Simulation summary

monoclinic Zn<sub>2</sub>HgCdSe<sub>4</sub> (Pm, No. 6), neutral V<sub>Se</sub> center (next to 2 Cd, 1 Hg and 1 Zn), vs. pure elements, 32 atoms/cell
functional: rev-vdW-DF2
remark: doubtful: it includes the strain energy of another functional's geometry
defect formation energy: 1.00 eV

SrNiGe3 (I4mm), neutral Ge vacancy (6-fold site), 25-atom cell, from the pure elements
functional: r2SCAN+SOC
remark: doubtful: it includes the strain energy of another functional's geometry
defect formation energy: 1.28 eV

rhombohedral NiBa<sub>2</sub>Ge (R3m, No. 160), neutral V<sub>Ni</sub> center, vs. pure elements, 28 atoms/cell
functional: r2SCAN
defect formation energy: 0.39 eV

TiSnTaS6 (Cm), neutral S vacancy (next to 1 Ta and 2 Ti), 27-atom cell, from the pure elements
functional: SevenNet-0 (machine-learned potential)
remark: doubtful: it includes the strain energy of another functional's geometry
defect formation energy: 2.02 eV

SrSnP2O8 (P-3), neutral H interstitial, 36-atom cell, from the pure elements
functional: PBEsol
defect formation energy: 0.73 eV

tetragonal ZnPt<sub>4</sub>Ca<sub>2</sub>Si<sub>3</sub> (P-4m2, No. 115), neutral Ca<sub>Zn</sub> center, vs. pure elements, 40 atoms/cell
functional: r2SCAN+SOC
remark: doubtful: it includes the strain energy of another functional's geometry
defect formation energy: 0.62 eV

monoclinic PtTiS<sub>3</sub>Se (Cm, No. 8), neutral Ti<sub>Pt</sub> center, vs. pure elements, 36 atoms/cell
functional: LDA
remark: doubtful: it includes the strain energy of another functional's geometry
defect formation energy: -2.90 eV

Au3In4Sb2 (P3m1), neutral Sb vacancy (10-fold site), 36-atom cell, from the pure elements
functional: r2SCAN+D4
remark: doubtful: it includes the strain energy of another functional's geometry
defect formation energy: 0.29 eV

Ge2Si3 (Cm), neutral Ge vacancy (site 3 of 4), 30-atom cell, Ge-rich
functional: r2SCAN
defect formation energy: 3.83 eV

monoclinic ZnBa<sub>2</sub>O<sub>2</sub>Cl<sub>2</sub> (C2/m, No. 12), neutral V<sub>Zn</sub> center, vs. pure elements, 28 atoms/cell
functional: HSE06
defect formation energy: 5.09 eV

trigonal AlIn<sub>3</sub>N<sub>2</sub>P<sub>2</sub> (P3m1, No. 156), neutral Al<sub>P</sub> center (next to 4 In), vs. pure elements, 32 atoms/cell
functional: MS-B86bl
remark: doubtful: it includes the strain energy of another functional's geometry
defect formation energy: 1.82 eV

triclinic Zn<sub>11</sub>NiMg (P-1, No. 2), neutral O<sub>i</sub> center, vs. pure elements, 26 atoms/cell
functional: r2SCAN
defect formation energy: -2.09 eV